Crystal	Symmetry	Functional	Remark	Result
C₁₂H₁₀MnN₄O₁₀	C2/c, #15	r2SCAN+rVV10	-	gap slope with pressure -45.6 meV/GPa; theoretical gap slope with log volume 1.19 eV; theoretical least direct gap slope with log volume 1.21 eV; log moment slope with log volume -0.01; hydrostatic bulk modulus 26.1 GPa
Ba₄Lu₆O₁₃	Iba2, #45	r²SCAN	-	gap slope with pressure -17.7 meV/GPa; theoretical gap slope with log volume 1.90 eV; theoretical least direct gap slope with log volume 1.90 eV; hydrostatic bulk modulus 107 GPa
GaO₆TaV	P4₂nm, #102	r2SCAN+U	-	gap slope with pressure 0.6 meV/GPa; theoretical gap slope with log volume -0.14 eV; theoretical least direct gap slope with log volume -0.14 eV; log moment slope with log volume 0.50; hydrostatic bulk modulus 243 GPa
MnSe₃Zn₂	Cc, #9	r²SCAN	-	gap slope with pressure 61.3 meV/GPa; theoretical gap slope with log volume -3.72 eV; theoretical least direct gap slope with log volume -3.72 eV; log moment slope with log volume 0.13; hydrostatic bulk modulus 60.7 GPa
C₁₈H₂₆N₂O₂₀Yb₂	P1̄, #2	r2SCAN+rVV10	-	gap slope with pressure 0.0 meV/GPa; theoretical gap slope with log volume 0.00 eV; theoretical least direct gap slope with log volume 0.02 eV; hydrostatic bulk modulus 12.1 GPa
strontium stannate	P4/mbm, #127	r²SCAN	-	gap slope with pressure 72.9 meV/GPa; theoretical gap slope with log volume -11.8 eV; theoretical least direct gap slope with log volume -11.4 eV; hydrostatic bulk modulus 162 GPa
Pb3O4	P42/mbc	r²SCAN	-	gap slope with pressure 11.4 meV/GPa; theoretical gap slope with log volume -0.52 eV; theoretical least direct gap slope with log volume -0.80 eV; hydrostatic bulk modulus 46.0 GPa
α-sodium aluminate	R3̄m, #166	r²SCAN	-	gap slope with pressure 73.4 meV/GPa; theoretical gap slope with log volume -10.9 eV; theoretical least direct gap slope with log volume -10.3 eV; hydrostatic bulk modulus 148 GPa
CaYFe2O6	Pmn21	r2SCAN+U	-	gap slope with pressure -18.6 meV/GPa; theoretical gap slope with log volume 3.11 eV; theoretical least direct gap slope with log volume 2.76 eV; log moment slope with log volume 0.23; hydrostatic bulk modulus 167 GPa
CaO₆Sc₂V	P1, #1	r2SCAN+U	-	gap slope with pressure -7.6 meV/GPa; theoretical gap slope with log volume 1.26 eV; theoretical least direct gap slope with log volume 1.27 eV; log moment slope with log volume 0.37; hydrostatic bulk modulus 166 GPa
AsLaSSr	R3m, #160	r2SCAN+rVV10	-	gap slope with pressure -43.2 meV/GPa; theoretical gap slope with log volume 2.54 eV; theoretical least direct gap slope with log volume 2.52 eV; hydrostatic bulk modulus 58.8 GPa
zirconium trichloride	C2/m, #12	r2SCAN+rVV10	-	gap slope with pressure -89.4 meV/GPa; theoretical gap slope with log volume 1.55 eV; theoretical least direct gap slope with log volume 1.40 eV; hydrostatic bulk modulus 17.3 GPa
Zn2Ga2O5	R3m	r²SCAN	-	gap slope with pressure 22.0 meV/GPa; theoretical gap slope with log volume -4.06 eV; theoretical least direct gap slope with log volume -4.06 eV; hydrostatic bulk modulus 184 GPa
tin(II) phosphite	Cc, #9	r2SCAN+rVV10	-	gap slope with pressure -131 meV/GPa; theoretical gap slope with log volume 2.30 eV; theoretical least direct gap slope with log volume 2.37 eV; hydrostatic bulk modulus 17.6 GPa
CaCeF₈Li₂	I4̄, #82	r²SCAN	-	gap slope with pressure 32.3 meV/GPa; theoretical gap slope with log volume -2.36 eV; theoretical least direct gap slope with log volume -2.36 eV; hydrostatic bulk modulus 73.1 GPa
MnC6H2O4N2·2H2O	P-1	r2SCAN+rVV10	-	gap slope with pressure -101 meV/GPa; theoretical gap slope with log volume 1.87 eV; theoretical least direct gap slope with log volume 1.72 eV; log moment slope with log volume 0.01; hydrostatic bulk modulus 18.6 GPa
ordered AgGaTe₀.₅Se₁.₅	C2, #5	r2SCAN+rVV10	-	gap slope with pressure 53.7 meV/GPa; theoretical gap slope with log volume -3.05 eV; theoretical least direct gap slope with log volume -3.05 eV; hydrostatic bulk modulus 56.7 GPa
C₁₂H₂₄INaO₆	R3̄, #148	r2SCAN+rVV10	-	gap slope with pressure 161 meV/GPa; theoretical gap slope with log volume -2.56 eV; theoretical least direct gap slope with log volume -2.60 eV; hydrostatic bulk modulus 15.9 GPa
AuCr₄InS₈	F4̄3m, #216	r²SCAN	-	gap slope with pressure -23.7 meV/GPa; theoretical gap slope with log volume 2.21 eV; theoretical least direct gap slope with log volume 2.21 eV; log moment slope with log volume 0.42; hydrostatic bulk modulus 93.3 GPa
La₂NiO₆Zn	C2/m, #12	r2SCAN+U	-	gap slope with pressure 5.6 meV/GPa; theoretical gap slope with log volume -0.98 eV; theoretical least direct gap slope with log volume -2.90 eV; hydrostatic bulk modulus 174 GPa
praseodymium pentaphosphide	P2₁/m, #11	r²SCAN	4f levels left out	gap slope with pressure -28.4 meV/GPa; theoretical gap slope with log volume 1.68 eV; theoretical least direct gap slope with log volume 1.28 eV; hydrostatic bulk modulus 59.0 GPa
K2Sn2O3	I213	r²SCAN	-	gap slope with pressure -117 meV/GPa; theoretical gap slope with log volume 3.11 eV; theoretical least direct gap slope with log volume 3.07 eV; hydrostatic bulk modulus 26.5 GPa
C₁₃H₁₃N₃OS	P2₁, #4	r2SCAN+rVV10	-	gap slope with pressure -54.5 meV/GPa; theoretical gap slope with log volume 0.92 eV; theoretical least direct gap slope with log volume 0.97 eV; hydrostatic bulk modulus 16.9 GPa
Gd6CoCl10	P-1	r2SCAN+rVV10	-	gap slope with pressure -28.1 meV/GPa; theoretical gap slope with log volume 0.60 eV; theoretical least direct gap slope with log volume 0.49 eV; log moment slope with log volume 0.03; hydrostatic bulk modulus 21.2 GPa